{"compound": "TaPtCuZn", "space_group": "F-43m", "system": "(110) surface, 17.4 Å thick film", "method": "HSE", "calculated energy gap [eV]": 0.00}